First-principles data

At the DFT (LDA) level, a V_Te[0] center (site 3 of 3) in trigonal Hf5Se7Te3 in No. 156 (45-atom cell) shows a density of states within about 0.4 eV of the Fermi level of 0.312 states/eV per atom.
At the DFT-PBEsol level, monoclinic Ag3AuSn4Sb4 in No. 7 (remark: doubtful) shows a density of states within about 0.4 eV of the Fermi level of 0.390 states/eV per atom.